Simulation summary

With DFT-HSE06, we obtain for Al2 In1 N4 Sc1 (P-4m2, No. 115) ((001) plane strained biaxially by +2.4%, remaining dimensions unchanged) a calculated VBM–CBM gap of 2.91 eV. Calculations on In1 Sr1 Zn2 (F-43m, No. 216) (same cell size and shape as SrMg2In) with DFT-r2SCAN yield a lowest zone-center optical phonon frequency (negative if imaginary) of 18.18 1/cm. Calculations on Au1 Pd2 Sc2 Zn1 (Amm2, No. 38) with PET-MAD-S 1.6 (machine-learned potential) (remark: without LO-TO splitting) yield a highest-frequency Γ mode without LO–TO splitting of 250 1/cm. Calculations on Ga3AlSb2As2 (Fmm2) with PET-OMat-S (machine-learned potential) yield a polycrystalline shear modulus in the Voigt-Reuss-Hill approximation of 33.45 GPa, an E_VRH of 82.72 GPa, a VRH Poisson's ratio of 0.236, a Vickers hardness (empirical model) of 5.051 GPa, a polycrystalline P-wave velocity of 4.463 km/s and a shear sound speed (polycrystalline) of 2.622 km/s. With r2SCANh, we obtain for Ag2CdGeS2Se2 (Fmm2) a calculated VBM–CBM gap of 1.13 eV. Calculations on Ba3 S4 Sn1 (Pmm2, No. 25) with AM05 yield an average volume per atom of 30.8 Å³ per atom. With DFT-r2SCAN, we obtain for Ag1 O4 Se1 (P-1, No. 2) (same cell size and shape as AgSO4) (remark: without LO-TO splitting) a highest-frequency Γ mode without LO–TO splitting of 869 1/cm. Calculations on ordered Pt2Ge0.5Si0.5 (P4/mmm, No. 123) with MS0 yield an E_f of -0.60 eV per atom.